Formula  Method  Surface energy [J/m2]
(202̄1) 211 MAX phase vanadium aluminum carbide surface  r2SCAN  2.44